We ran DFT-PBE on rock-salt calcia and found that its calculated bandgap energy is 4.0 eV. Experiment gives CaO (Fm-3m) a band gap of 7.03 eV.